Calculated properties

At the HSE06 level, Sc2InGa2N5 (space group I4mm) shows a calculated band gap Eg of 1.43 eV.